First-principles data

Q: What does r2SCAN+rVV10 give for the reaction Ru(dmbd)(CO)3 → RuC9H10O3(NH2)* (in which the surface's Si-N bond parts, with what it took from the surface in brackets; Ru(dmbd)(CO)3 = tricarbonyl(2,3-dimethylbutadiene)ruthenium) on amorphous Si3N4 with 4.3 NH2 and 4.3 NH per nm² (1.16 nm² cell) (remark: its edge-sharing tetrahedra may be unusually reactive; one patch of a glass that a learned potential made; the slab has a lower form)?
A: The length of the new O-Si bond in the product is 1.68 angstrom and the length of the new C-N bond in the product is 1.33 angstrom.

Q: What does r2SCAN+rVV10 give for the reaction H2O(g) → OH* + H* (dissociative adsorption) at two bonded surface atoms (bare Si and bare Si) on otherwise H-passivated Si(110) surface (in-plane supercell area 1.25 nm²)?
A: The O-Si bond length of the newly formed bond in the product is 1.66 angstrom and the H-Si bond length of the newly formed bond in the product is 1.50 angstrom.